Computed values

crystal & space group & case & functional & calculated direct band gap [eV] \\
\hline
Li₂SrSiO₄ & P3₁21 & under 15 GPa pressure & HSE06@PBE & 7.267 \\